* SrCa2O3 (P-3m1): an estimate of the branch point (r²SCAN) height of the branch point above the valence-band top 2.67 eV
* GaAl2N3 (Cm): an estimate of the branch point (r²SCAN+rVV10) height of the branch point above the valence-band top 2.47 eV